Within r²SCAN, S at the Σ3 (111)[1-10] symmetric tilt grain boundary in bcc Mo (most stable site, one solute atom per 0.69 nm²) is found to have a shortest S–Mo interatomic distance involving the solute of 2.22 Å, a Bader charge of solute S of -1.17 e and a Voronoi atomic volume of segregated S of 12.9 Å^3. interfacial S in the Mo(110)/Si3N4(0001) coincidence interface (beta polymorph of Si3N4) (site of lowest segregation energy, one solute atom per 1.05 nm², near-coincidence match of 15:2 surface cells, in-plane rotation 19.5°, misfit accommodated by straining Si3N4 3.6% and 1.5%) was studied in r²SCAN (remark: an idealized interface, with no sites tried inside the Si3N4), where its shortest S–Mo interatomic distance involving the solute equals 2.43 Å, its shortest S–N interatomic distance involving the solute equals 3.20 Å, its Bader charge of solute S equals -0.99 e and its Voronoi atomic volume of segregated S equals 17.2 Å^3.